Simulation summary

Crystal & System & Method & Lowest Hirshfeld spin population on one nitrosyl ligand & Highest Hirshfeld spin population on one nitrosyl ligand \\
\hline
gaseous Fe(CO)(NO)2⁺ & doublet, cation of: carbonyldinitrosyliron & ωB97X-D3(BJ) & -0.94 & -0.90 \\